Compound & Space group & System & Method & Result \\
\hline
CaAuAs & P63/mmc & +2% biaxial strain in the (10-10) plane, other dimensions held & vdW-DF-cx & frequency of the lowest Γ-point optical mode (negative values denote imaginary frequencies) -32.25 1/cm \\
Li$_{2}$Lu & Fd$\bar{3}$m & - & GGA-PBEsol & near-Fermi-level density of states (DOS, window half-width ≈ 0.2 eV) 0.822 states/eV per atom \\
Sn$_{2}$S$_{3}$Se & P3m1 & at 1 GPa & optB88-vdW & computed E$_{g}$^dir 0.946 eV \\
ThNi2 & Fd-3m & - & AM05 & ΔE$_{f}$ -0.37 eV per atom \\